Calculated properties

Q: What does HSE06 give for the Ta2AlC MAX phase(10-10) surface (8.0 Å thick) (remark: doubtful: it includes the strain energy of another functional's geometry)?
A: The γ_surf is 3.22 J/m^2.

Task: estimate the HSE06 result for the SrCuMnSe3(110) surface [Cmcm, No. 63] (7.5 Å thick) (remark: doubtful: it includes the strain energy of another functional's geometry).
Answer: γ_surf 0.35 J/m^2

Q: What does HSE06 give for the Ta3Nb4(110) surface [I4/mmm, No. 139] (4.6 Å thick) (remark: doubtful: it includes the strain energy of another functional's geometry)?
A: The γ_surf is 2.41 J/m^2.

Task: estimate the r²SCAN result for the (110) surface of CdHgSeTe [Pmc21] (7.7 Å film).
Answer: γ_surf 0.19 J/m^2